DFT results

Mg2Ag3Ga2 (C2/m) by DFT-r2SCAN → optical dielectric constant (real part, 633 nm) -4.4, imaginary relative permittivity (2nk) at 633 nm 23